DFT results

Crystal	Space group	System	Theory	Result	measured
ZrNbCN	P4/nmm, tetragonal	2 + 2 superlattice	MACE-MPA-0 (machine-learned potential)	elastic constant C44 124.3 GPa; highest zone-centre vibration of the computed cell 574.0 cm⁻¹; Poisson's ratio (Hill average) 0.279; longitudinal speed of sound in a polycrystal 8.135 km/s; transverse speed of sound in a polycrystal 4.505 km/s; elastic Debye temperature 656.1 K	-
indium monosulfide	-	two-dimensional structure, two layers, turned 180°, S over S	PBE0@PBE	ionization energy 7.04 eV	-
Ag5CuSn2	Pmm2, orthorhombic	-	GGA-PBE	volume 18.7 Å³/atom	-
Co4NiPtCu2	P2/m, monoclinic	2 + 2 superlattice	GGA-PBEsol	formation energy 0.10 eV/atom	-
tungsten disulfide	-	two-dimensional structure, two layers, parallel, S over S	rev-vdW-DF2	calculated band gap 1.67 eV	-
FePt2Ni	Pmmm, orthorhombic	-	GGA-PBEsol	lattice constant a 2.676 Å; lattice constant b 3.639 Å; lattice constant c 5.384 Å; density 15.98 g/cm³; mean distance to the nearest neighbour 2.627 Å; mean distance from Fe to its 12 nearest neighbours 2.651 Å	FePt2Ni (ferronickelplatinum, P4/mmm): density 15.39 g/cm³ (calculated from X-ray cell)
GaInNAs	P3m1, trigonal	-	GGA-PBE	density of states within about 0.4 eV of the Fermi level 0.316 states/eV per atom	-
FeB-type titanium monosilicide	-	-	GGA-PBE	calculated band gap 0.00 eV	band gap 0 eV (metallic, no gap)